r2SCAN+U gives Sr$_5$Pu$_3$O$_{12}$ (space group Amm2) a net spin moment (with spin-orbit coupling) of 9.58 μB per formula unit.
r2SCAN predicts that Cu$_2$UO$_2$(AsO$_4$)$_2$ (space group C2/m) has a distance to the next valence band of its spin of 0.00 eV.
r2SCAN+rVV10 gives In₂UBr₄F₂ (space group #12) an energy above hull of 85 meV/atom, a cohesive energy of 3.95 eV/atom, a density of 5.37 g/cm³ and a formation energy with spin-orbit coupling of -1.840 eV/atom.
r2SCAN+U predicts that Ra2LuMoO6 (space group Immm) has a Neel temperature of 7.3 K, a mean field temperature of 10 K, a Curie Weiss temperature of -15 K, a magnon bandwidth of 6.5 meV, a fastest magnon speed of 5.4 km/s and a slowest magnon speed of 1.2 km/s.
HSE06 predicts that RbGa$_3$Cl$_8$ (space group C2/m) has a calculated least direct gap of 5.19 eV and a calculated band gap with spin-orbit coupling of 5.06 eV.
r2SCAN gives MgSn(SO$_4$)$_2$ (space group C2/m) an elastic constant (C11) of 79.9 GPa, an elastic constant (C12) of 43.5 GPa, an elastic constant (C13) of 29.1 GPa, an elastic constant (C22) of 158 GPa, an elastic constant (C23) of 56.7 GPa and an elastic constant (C33) of 103 GPa.
r2SCAN gives Au$_6$Zn$_2$In (space group C2/m) an interband ε2 (0.5 eV) of 99, an interband ε2 (0.75 eV) of 49, an interband ε2 (1 eV) of 33, an interband ε2 (1.25 eV) of 28, an interband ε2 (1.5 eV) of 20 and an interband ε2 (2 eV) of 15.
r2SCAN+rVV10 predicts that rhombohedral antimony triiodide has a bulk modulus of 13 GPa.
r2SCAN gives Zr$_7$Ni$_3$ (space group P6$_3$mc) a unscreened plasma energy of free electrons of 1.49 eV, a lowest plasmon of 16.33 eV, a plasmonic quality −ε1/ε2 at 633 nm of 0.18, a sunlight absorbed by an opaque piece of 39 %, a daylight through a 10 nm film of 22 % and a width of hyperbolic range of 0.00 eV.
r2SCAN predicts that Cs$_2$Zn$_3$SiP$_4$ (space group C222) has an electron mass (along c) of 0.19 m_e, an electron mass (along a) of 0.19 m_e and an electron mass (along b) of 21 m_e.
r2SCAN gives SrP$_8$N$_{14}$ (space group Cmcm) an electron density of states mass of 1.2 m_e, an effective density of conduction states at 300 K of 3.2e+19 per cm³, a distance to the next conduction band of 0.09 eV, a hole mass of 3.2 m_e, a hole density of states mass of 2.9 m_e and an effective density of valence states at 300 K of 1.3e+20 per cm³.
r2SCAN gives Ag$_3$MnSc$_3$S$_8$ (space group R-3m) an electron mass (in the ab plane) of 0.73 m_e and an electron mass (along c) of 4.5 m_e.
r2SCAN+rVV10 gives Co2Se2ICl (space group Pmm2) a quadrupole coupling size (Cl) of 24.6 MHz and a highest NQR line (Cl) of 12.6 MHz.
r2SCAN predicts that LaRhGe (space group P2$_1$/c) has a mean interband ε2 from 800 to 2500 nm of 27.
r2SCAN gives V$_3$Ru (space group Immm) a shear modulus of 98.0 GPa, a Young's modulus of 259 GPa, a Poisson ratio of 0.32, a density of 8.01 g/cm³, a hydrostatic bulk modulus of 239 GPa and a universal anisotropy index of 0.41.
r2SCAN+SOC gives K$_3$Mg$_2$Cl$_6$F (space group I4/mmm) a valence spin splitting of 0.00 meV, a valence spin splitting coefficient α of 0.00 eV Å, a conduction spin splitting of 0.00 meV and a conduction spin splitting coefficient α of 0.00 eV Å.
r2SCAN gives PaNi$_2$H$_6$ (space group P6/mmm) an electrons per atom (filled shells, Pa 6d) of 2.8, a band centre from the Fermi level (filled shells, Pa 6d) of -4.54 eV, an electrons per atom (filled shells, Pa 5f) of 1.9, a band centre from the Fermi level (filled shells, Pa 5f) of -1.15 eV, an electrons per atom (filled shells, Ni 3d) of 8.8 and a band centre from the Fermi level (filled shells, Ni 3d) of -2.61 eV.
r2SCAN+rVV10 gives Rb$_2$SnBr$_2$F$_4$ (space group I4/mmm) a mean electron mass of 0.51 electron masses.
r2SCAN+rVV10 gives Zr$_3$Te$_4$S$_2$ (space group P3m1) a colour CIELAB (L*) of 69, a colour CIELAB (a*) of 6, a colour CIELAB (b*) of 19 and a colour CIELAB (C*) of 20.
r2SCAN predicts that ScNiIrGa (space group I-4m2) has a resistivity times mean free path along worst axis of 44.3 ×10⁻¹⁶ Ω m².
r2SCAN+U shifted to the HSE06 gap gives Sr$_3$LaFe$_2$Ta$_2$O$_{12}$ (space group P1) a calculated onset above band gap of 0.13 eV, an onset of direct absorption at 10 per μm of 1.20 eV, a direct absorption at 589 nm of 0.61 per μm and an efficiency of an ideal solar cell 0.5 μm thick by direct absorption of 8.8 %.
r2SCAN gives KLiSO$_4$ (lithium potassium sulfate) (space group P6$_3$) an electron mass (in the ab plane) of 0.60 m_e and an electron mass (along c) of 0.65 m_e.
r2SCAN predicts that CrNi$_6$In (space group P4/mmm) has an interband ε2 (0.5 eV) of 64, an interband ε2 (0.75 eV) of 73, an interband ε2 (1 eV) of 66, an interband ε2 (1.25 eV) of 54, an interband ε2 (1.5 eV) of 45 and an interband ε2 (2 eV) of 28.
r2SCAN shifted to the HSE06 gap gives Li$_3$AlF$_6$ (lithium hexafluoroaluminate) (space group Pna2$_1$) an onset of direct absorption at 1 per μm of 10.89 eV, a calculated onset above band gap of 0.19 eV, an onset of direct absorption at 10 per μm of 11.27 eV, a direct absorption at 589 nm of 0.00 per μm and an efficiency of an ideal solar cell 0.5 μm thick by direct absorption of 0.0 %.
r2SCAN+U predicts that NiAl2O4 (space group Cm) has an electron mass (along b) of 6.3 m_e.
r2SCAN+rVV10 predicts that LaMg$_3$As$_3$ (space group P6$_3$/mmc) has an electron density of states mass of 1.4 m_e, an effective density of conduction states at 300 K of 4e+19 per cm³, a distance to the next conduction band of 0.00 eV, a hole mass of 1.3 m_e, a hole density of states mass of 2.1 m_e and an effective density of valence states at 300 K of 7.4e+19 per cm³.
r2SCAN predicts that TiZn$_2$ (space group Fd-3m) has a mean Bader charge (Ti) of 1.10 e and a mean Bader charge (Zn) of -0.55 e.
r2SCAN shifted to the HSE06 gap predicts that LiSc(BH$_4$)$_4$ (space group Ccc2) has an onset of direct absorption at 1 per μm of 6.35 eV, a calculated onset above band gap of 0.20 eV, an onset of direct absorption at 10 per μm of 6.46 eV, a direct absorption at 589 nm of 0.00 per μm and an efficiency of an ideal solar cell 0.5 μm thick by direct absorption of 0.0 %.
r2SCAN predicts that TiVMoPt (space group F-43m) has a unscreened plasma energy of free electrons of 3.43 eV, a lowest plasmon of 13.44 eV, a sunlight absorbed by an opaque piece of 38 %, a daylight through a 10 nm film of 9 % and a mean interband ε2 from 800 to 2500 nm of 41.
r2SCAN predicts that Mg$_2$Zn$_{11}$ (space group Pm-3) has a states at the Fermi level per eV per atom of its element (Zn 3d) of 0.005.
r2SCAN gives FeCoIr2 (space group I4/mmm) an energy of formation of -0.05 eV per atom.
r2SCAN gives Ca$_2$Pt$_4$Sn$_3$Bi (space group P-4m2) a unscreened plasma energy of free electrons of 4.56 eV, a least unscreened plasma energy over polarisations of 2.67 eV, a lowest plasmon of 11.69 eV, a plasmonic quality −ε1/ε2 at 633 nm of 0.67, a sunlight absorbed by an opaque piece of 36 % and a daylight through a 10 nm film of 39 %.